DFT results

Fe2ScTiO6 [R3] / r²SCAN+U / ρ_calc: 4.66 g/cm^3
RbTlTe₅ [Cm, no. 8] / r²SCAN+rVV10 shifted to the HSE06 gap / refractive index n at 41° from [100] (λ = 589 nm): 2.71 / b-axis refractive index at 589 nm: 5.00 / principal refractive index at 589 nm (axis inclined 14° to c): 5.64